Calculated properties

With PBE0-D3(BJ) on r2SCAN+rVV10 geometries, we obtain for the reaction Si-O + HF → Si-F + H-O of one molecule with one Si-O bond in amorphous SiO2 structure of typical density obtained via bond-switching moves (a single typical 1.61 Å bond between the attacked Si (bound to 4 O) and the leaving O (bound to 2 Si, bond angle 141°)) (remark: barely checked against measurements; the glass is a bond-switching model; probably about 0.2 eV too low, to judge by coupled cluster on molecules; the highest of 2 saddles) an energy of the transition state with respect to the separated reactants (free molecule and glass) of 1.31 eV and an Ea (from the molecule's lowest state next to the bond) of 1.53 eV.
With r2SCAN on r2SCAN+rVV10 geometries, we obtain for the reaction Al-O + H2O → Al-OH + H-O of one molecule with one Al-O bond in Al2O3 with an amorphous structure (at one 1.83 Å bond selected for low transition-state and product energies, attacked Al coordinated by 5 O, leaving O by 3 Al, Al–O–Al angles of 118° and 148° to the breaking bond) (remark: barely checked against measurements; a learned potential made the glass; other bonds change too; probably about 0.2 eV too low, to judge by coupled cluster on molecules; the search is unsure in glasses with a metal; includes a lasting rearrangement of the glass) an energy of the transition state with respect to the separated reactants (free molecule and glass) of -0.67 eV.
With r2SCAN+rVV10, we obtain for the reaction Mo(CO)6 → Mo(CO)5* + CO* at a full inhibitor layer of (dimethylamino)trimethylsilane (bound by SiMe3(NMe2) → SiC5H14N* + ½ H2; 2.0 per nm²), less one molecule per cell, on pristine Mo(110) (1.54 nm² of surface per supercell) (remark: not checked against measurements; from a constrained structure, not a true saddle) a transition-state energy relative to the separated reactants of -5.93 eV and a change in transition-state energy due to the inhibitor (inhibited − uninhibited, most favorable site on each) of -0.62 eV.
Calculations on the reaction Mo(NtBu)2(NMe2)2 → Mo(NtBu)(NMe2)2* + NtBu* (Mo(NtBu)2(NMe2)2 = bis(tert-butylimido)bis(dimethylamido)molybdenum) at a full inhibitor layer of pyridine (bound by pyridine → C5H4N* + ½ H2; 4.7 per nm²) on bare W(110) (1.48 nm² cell) with optB88-vdW//r2SCAN+rVV10 (remark: not checked against measurements; a surface atom is drawn up, over an unknown barrier; from a constrained structure, not a true saddle) yield a transition-state energy relative to the separated reactants of 5.03 eV, an energy barrier with respect to the adsorbed state of 5.99 eV and a change in transition-state energy due to the inhibitor (inhibited − uninhibited, most favorable site on each) of 9.52 eV.
Calculations on the reaction Ru(PhEt)(Et-chd) → Ru(PhEt)* + Et-chd* (Ru(PhEt)(Et-chd) = (1-ethyl-1,4-cyclohexadiene)(ethylbenzene)ruthenium) at a full inhibitor layer of bis(dimethylamino)dimethylsilane (bound by SiMe2(NMe2)2 → SiC4H12N* + C2H6N*; 1.1 per nm²), less one molecule per cell, on TiN(100) (clean surface) (1.78 nm² of surface per supercell) with optB88-vdW//r2SCAN+rVV10 (remark: not checked against measurements; from a constrained structure, not a true saddle; its electronic state is in doubt) yield a transition-state energy relative to the separated reactants of -0.69 eV, an energy barrier with respect to the adsorbed state of 0.65 eV and a change in transition-state energy due to the inhibitor (inhibited − uninhibited, most favorable site on each) of -0.67 eV.
With optB88-vdW//r2SCAN+rVV10, we obtain for the reaction N-H* + Ru(tmm)(CO)3 → N-Ru(CO)3(tmm·H)* (Ru(tmm)(CO)3 = tricarbonyl(trimethylenemethane)ruthenium) at a full inhibitor layer of benzotriazole (bound by benzotriazole + NH2* → C6H4N3* + NH3; 3.4 per nm²), less one molecule per cell, on amorphous Si3N4 with 4.3 NH2 and 4.3 NH per nm² (1.16 nm² cell) (remark: not checked against measurements; from a constrained structure, not a true saddle; its edge-sharing tetrahedra may be unusually reactive; one patch of a glass that a learned potential made; the slab has a lower form; the true top may be higher) a transition-state energy relative to the separated reactants of 0.37 eV, an energy barrier with respect to the adsorbed state of 1.31 eV and a change in transition-state energy due to the inhibitor (inhibited − uninhibited, most favorable site on each) of 0.24 eV.
With rev-vdW-DF2//r2SCAN+rVV10, we obtain for the reaction Hf(NEtMe)4 → Hf(NEtMe)3* + NEtMe* (Hf(NEtMe)4 = tetrakis(ethylmethylamido)hafnium) at a full inhibitor layer of bis(dimethylamino)dimethylsilane (bound by SiMe2(NMe2)2 → SiC6H17N2* + ½ H2; 1.9 per nm²) on bare Ru(0001) (1.57 nm² cell) (remark: not checked against measurements; an unconfirmed saddle; the inhibitors move aside, over an unknown barrier) a transition-state energy relative to the separated reactants of 2.67 eV, an energy barrier with respect to the adsorbed state of 3.35 eV and a change in transition-state energy due to the inhibitor (inhibited − uninhibited, most favorable site on each) of 4.98 eV.
Calculations on the reaction O-H* + Hf(NEtMe)4 → O-Hf(NEtMe)3* + HNEtMe (Hf(NEtMe)4 = tetrakis(ethylmethylamido)hafnium) at a full inhibitor layer of acetic acid (bound by AcOH + OH* → C2H3O2* + H2O; 6.7 per nm²), less one molecule per cell, on amorphous HfO2 with 6.7 OH per nm² (1.19 nm² cell) with rev-vdW-DF2//r2SCAN+rVV10 (remark: not checked against measurements; a surface atom is drawn up, over an unknown barrier; from a constrained structure, not a true saddle; one patch of a glass that a learned potential made; the true top may be higher) yield a transition-state energy relative to the separated reactants of 0.28 eV and a change in transition-state energy due to the inhibitor (inhibited − uninhibited, most favorable site on each) of 2.04 eV.